DFT results

Task: estimate the r2SCAN result for Mn3AsCl2Br in Pm (-0.5% biaxial strain in the (010) plane).
Answer: D(E) averaged from about 0.2 eV below to about 0.2 eV above E_F 0.501 states/eV per atom, spin polarization around the Fermi energy -80.89 % and highest spin magnetic moment among all atomic sites 4.456 Bohr magnetons

Q: What does PBEsol give for tetragonal CdMgSTe in I-4m2 (pressure: 2 GPa)?
A: The D(E) averaged from about 0.2 eV below to about 0.2 eV above E_F is 0.109 states/eV per atom.

Task: estimate the HSEsol result for Ag2In2GaSn3 in C222 (-1% biaxial strain in the (100) plane) (remark: doubtful: it relaxed to a cell whose proportions differ from the given one's by over 8%).
Answer: D(E) averaged from about 0.2 eV below to about 0.2 eV above E_F 0.349 states/eV per atom, strain energy E_s 0.619 meV per atom and average in-plane stress (tensile positive) -0.544 GPa

Q: What does TM give for Hf2TaRu in P4/mmm?
A: The D(E) averaged from about 0.2 eV below to about 0.2 eV above E_F is 0.889 states/eV per atom and the average Fermi velocity is 4.256 10⁵ m/s.

Task: estimate the PBEsol result for CoNi2Cd in P4/mmm.
Answer: D(E) averaged from about 0.2 eV below to about 0.2 eV above E_F 0.963 states/eV per atom, average Fermi velocity 2.764 10⁵ m/s, spin polarization around the Fermi energy -63.60 %, Hill-averaged shear modulus G_H 68.09 GPa, Hill-averaged Young's modulus 180.1 GPa and elastic stiffness c11 263.6 GPa

Q: What does LDA give for Zr2InN in P63/mmc?
A: The D(E) averaged from about 0.2 eV below to about 0.2 eV above E_F is 0.419 states/eV per atom.

Q: What does PBEsol give for In4N2AsSb in P-4m2?
A: The D(E) averaged from about 0.2 eV below to about 0.2 eV above E_F is 0.262 states/eV per atom.

Task: estimate the r²SCAN+D3(BJ) result for 1T'-TaTe2 in C2/m (+3% biaxial strain in the (100) plane, other dimensions held).
Answer: D(E) averaged from about 0.2 eV below to about 0.2 eV above E_F 0.410 states/eV per atom, strain energy E_s 14.01 meV per atom and average in-plane stress (tensile positive) 2.597 GPa

Task: estimate the r²SCAN+rVV10 result for cubic V2CrFe in Fm-3m (sheared by +3% between the [110] and [001] axes).
Answer: D(E) averaged from about 0.2 eV below to about 0.2 eV above E_F 0.330 states/eV per atom and average Fermi velocity 3.363 10⁵ m/s

Task: estimate the MS-PBEl result for hexagonal TiAuAl in P63/mmc.
Answer: D(E) averaged from about 0.2 eV below to about 0.2 eV above E_F 0.855 states/eV per atom

Q: What does LDA give for orthorhombic IrCo2Cu2Al in Imm2?
A: The D(E) averaged from about 0.2 eV below to about 0.2 eV above E_F is 1.175 states/eV per atom, the spin polarization around the Fermi energy is -47.97 % and the highest spin magnetic moment among all atomic sites is 1.150 Bohr magnetons.

Q: What does r2SCAN give for NiAlSn in F-43m (on the lattice of NiAlGe)?
A: The D(E) averaged from about 0.2 eV below to about 0.2 eV above E_F is 0.283 states/eV per atom, the average Fermi velocity is 10.67 10⁵ m/s, the highest spin magnetic moment among all atomic sites is 0.001 Bohr magnetons, the Poisson's ratio (Hill) is 0.366, the aggregate compressional wave velocity V_P is 6.452 km s⁻¹ and the polycrystalline shear wave velocity is 2.968 km s⁻¹.

Q: What does LDA give for Cu2NiSn in P4/mmm?
A: The D(E) averaged from about 0.2 eV below to about 0.2 eV above E_F is 0.439 states/eV per atom and the average Fermi velocity is 7.101 10⁵ m/s.

Q: What does HSE12s give for orthorhombic Ti4N3O in Cmmm (in the Ti4C3O lattice)?
A: The D(E) averaged from about 0.2 eV below to about 0.2 eV above E_F is 0.299 states/eV per atom.

Task: estimate the LDA result for InGa2BSb4 in R3m (at 4 GPa).
Answer: D(E) averaged from about 0.2 eV below to about 0.2 eV above E_F 0.072 states/eV per atom

Q: What does SCAN give for CaF2-type platinum dialuminide?
A: The D(E) averaged from about 0.2 eV below to about 0.2 eV above E_F is 0.372 states/eV per atom and the average Fermi velocity is 10.46 10⁵ m/s.

Q: What does SCAN give for trigonal HfCr3Al2C2 in P3m1?
A: The D(E) averaged from about 0.2 eV below to about 0.2 eV above E_F is 0.572 states/eV per atom.

Task: estimate the optB88-vdW result for orthorhombic CuGe in Immm (in the CuSi lattice).
Answer: D(E) averaged from about 0.2 eV below to about 0.2 eV above E_F 0.283 states/eV per atom and average Fermi velocity 8.526 10⁵ m/s

Task: estimate the PBEsol result for tetragonal LaAu4Al3 in P4/mmm.
Answer: D(E) averaged from about 0.2 eV below to about 0.2 eV above E_F 0.542 states/eV per atom, Hill-averaged shear modulus G_H 28.69 GPa, Hill-averaged Young's modulus 78.93 GPa, elastic stiffness c11 146.7 GPa, elastic stiffness c12 66.50 GPa and elastic stiffness c13 91.13 GPa

Q: What does r2SCAN give for tetragonal Ba2Fe2OSe2Cl2 in I4/mmm?
A: The D(E) averaged from about 0.2 eV below to about 0.2 eV above E_F is 0.278 states/eV per atom, the spin polarization around the Fermi energy is -97.18 %, the Hill-averaged shear modulus G_H is 20.83 GPa, the Hill-averaged Young's modulus is 55.82 GPa, the elastic stiffness c11 is 84.08 GPa and the elastic stiffness c12 is 76.87 GPa.

Q: What does r2SCAN give for RuTi2O6 in P312 (+1.5% biaxial strain in the (0001) plane)?
A: The D(E) averaged from about 0.2 eV below to about 0.2 eV above E_F is 0.311 states/eV per atom, the spin polarization around the Fermi energy is -99.93 %, the highest spin magnetic moment among all atomic sites is 1.385 Bohr magnetons, the strain energy E_s is 5.043 meV per atom and the average in-plane stress (tensile positive) is 5.384 GPa.

Task: estimate the TM result for HfPdP in P-62m (on the lattice of HfPdAs).
Answer: D(E) averaged from about 0.2 eV below to about 0.2 eV above E_F 0.592 states/eV per atom

Q: What does LDA give for AuAgO2 in R-3m (on the lattice of ScAgO2)?
A: The D(E) averaged from about 0.2 eV below to about 0.2 eV above E_F is 0.800 states/eV per atom and the average Fermi velocity is 2.338 10⁵ m/s.

Task: estimate the MS2 result for rhombohedral SrZrSb2 in R-3m.
Answer: D(E) averaged from about 0.2 eV below to about 0.2 eV above E_F 0.228 states/eV per atom and average Fermi velocity 5.781 10⁵ m/s

Q: What does WC give for tetragonal Zr2CoNiPb2 in P-4m2?
A: The D(E) averaged from about 0.2 eV below to about 0.2 eV above E_F is 1.026 states/eV per atom, the spin polarization around the Fermi energy is -38.08 % and the highest spin magnetic moment among all atomic sites is 0.534 Bohr magnetons.

Task: estimate the r2SCAN result for trigonal LaAu2CdGa2 in P-3m1 (uniaxial strain ∥ [0001]: +3%).
Answer: D(E) averaged from about 0.2 eV below to about 0.2 eV above E_F 0.467 states/eV per atom and uniaxial stress (tension positive) 1.993 GPa

Q: What does HSE06 give for tetragonal Ni5LiP in P4/mmm (uniaxial strain ∥ [110]: +1.5%) (remark: doubtful: the cells may be in different spin or electronic states, so their differences needn't come from the stated change)?
A: The D(E) averaged from about 0.2 eV below to about 0.2 eV above E_F is 0.302 states/eV per atom, the spin polarization around the Fermi energy is -20.50 %, the highest spin magnetic moment among all atomic sites is 0.919 Bohr magnetons, the strain energy E_s is -7.595 meV per atom and the uniaxial stress (tension positive) is 2.367 GPa.

Task: estimate the LDA result for cubic YNi4Cd in F-43m (+1% (001) biaxial strain, out-of-plane dimension fixed).
Answer: D(E) averaged from about 0.2 eV below to about 0.2 eV above E_F 0.804 states/eV per atom

Q: What does PBEsol give for tetragonal Ca2Au5Al2 in P4/mmm (remark: doubtful)?
A: The D(E) averaged from about 0.2 eV below to about 0.2 eV above E_F is 0.397 states/eV per atom.

Q: What does PBEsol give for monoclinic LiS8 in Cm (pressure: 3 GPa)?
A: The D(E) averaged from about 0.2 eV below to about 0.2 eV above E_F is 0.191 states/eV per atom.

Task: estimate the r2SCAN result for monoclinic Zr2Ta2C3 in C2/m (sheared by +3% between the [001] and [010] axes).
Answer: D(E) averaged from about 0.2 eV below to about 0.2 eV above E_F 0.282 states/eV per atom, strain energy E_s 6.377 meV per atom and shear stress σ_s 4.963 GPa

Task: estimate the r2SCAN result for Hf3Zr3PtSb2 in P-62m.
Answer: D(E) averaged from about 0.2 eV below to about 0.2 eV above E_F 0.561 states/eV per atom